First-principles data

r²SCAN predicts that a neutral V_Si center (site 2 of 5) in CSi7 [Amm2, no. 38] (32-atom simulation cell) has a N(E) within ~0.4 eV of EF of 0.156 states/eV per atom. r²SCAN+D3(BJ) predicts that InSnO3Br [Pmmm] has a N(E) within ~0.4 eV of EF of 0.065 states/eV per atom.